Simulation summary

rutile SnO2 | GGA-PBEsol | C33: 402.2 GPa | C44: 88.25 GPa | Voigt-Reuss-Hill Poisson ratio ν_VRH: 0.301; vs expt.: C33 = 449.6 GPa (cassiterite (rutile structure), 298 K), C44 = 103.1 GPa (cassiterite (rutile structure), 298 K), Poisson's ratio = 0.291 (polycrystal, 293 K)
TiNbWAl5 [P4/mmm] | GGA-PBEsol | C33: 206.8 GPa | C44: 93.33 GPa | Voigt-Reuss-Hill Poisson ratio ν_VRH: 0.303
ordered Sc0.5Ga0.5N [P3m1], biaxial ε∥ = +3%, (0001) plane | GGA-PBEsol | C33: 112.2 GPa | C44: 73.89 GPa | strain energy: 14.17 meV/atom | average in-plane stress (tensile positive): 5.473 GPa | Voigt-Reuss-Hill Poisson ratio ν_VRH: 0.326 | longitudinal acoustic velocity (polycrystalline average): 6.488 km/s
GaAlP2 [P3m1] | GGA-PBEsol | C33: 180.5 GPa | C44: 38.58 GPa | Voigt-Reuss-Hill Poisson ratio ν_VRH: 0.265 | calculated Vickers hardness (empirical relation): 7.215 GPa | longitudinal acoustic velocity (polycrystalline average): 6.783 km/s | vt (polycrystal): 3.837 km/s